At the DFT (r2SCAN) level, Al-site Ag at the symmetric tilt grain boundary with (112) boundary plane and [1-10] tilt axis in θ-CuAl$_2$ (area per solute atom of 0.83 nm²) (remark: not checked against measurements) shows an impurity segregation energy at the most favourable site with respect to a substitutional lattice site in bulk CuAl$_2$ (negative = exothermic) of -0.56 eV.